Calculations on layered hexagonal (held flat) Al0.67Sc0.33N with Ga on 16.7% of the cation sites (clamped to the wurtzite phase's (0001) plane at +1% biaxial strain, one quasi-random Al24Sc16Ga8N48 cell) with DFT (PBEsol) (remark: not checked against measurements) yield an energy relative to the wurtzite film of 172.3 meV per formula unit.

With ωB97X-D3(BJ), we obtain for the post-reaction complex of the silylation ZrCl4 + SiHCl3 → Zr(SiCl3)Cl3 + HCl in the gas phase (S = 0) an entropy at 298 K and 1 bar relative to the separated reactants of -140.0 J/(mol K), a Zr-Cl distance (additional bond between the two reactants) of 2.74 Å, a Zr-Cl Mayer bond order (additional bond between the two reactants) of 0.39 and a total Hirshfeld charge on the first reactant's atoms of -0.06 e.

With r2SCAN meta-GGA, we obtain for a Ga atom (bonded to 4 O; 3.32 Å from the defect) at interstitial H (charge -1; as H on metal; nearest metals Zn at 1.7 Å, In at 1.8 Å, Zn at 2.6 Å, Ga at 3.2 Å and Zn at 3.2 Å) in a-InGaZnO (In:Ga:Zn = 1:1:4) (remark: such values missed their lab check; a learned potential made the glass; usually not the lowest form at this charge; the sign means little, as η is near 1) a quadrupole coupling C_Q of ⁷¹Ga of -13.7 MHz and a field-gradient asymmetry η of 0.97.

Calculations on the reaction O-H* + Ru(EtCp)(dmpd) → O-Ru(dmpd)* + EtCpH (Ru(EtCp)(dmpd) = (2,4-dimethylpentadienyl)(ethylcyclopentadienyl)ruthenium) on β-Si3N4(0001) with 6.0 OH/nm² and 6.0 NH/nm² (simulation cell cross-section 1.50 nm²) with ωB97M-V//r2SCAN+rVV10 (remark: not checked against measurements; the slab has a lower form) yield a reaction energy (from the separated reactants to the adsorbed products) of 0.44 eV, a reaction energy (from the separated reactants to the separated products) of 1.65 eV and a desorption energy of the gaseous product of 1.21 eV.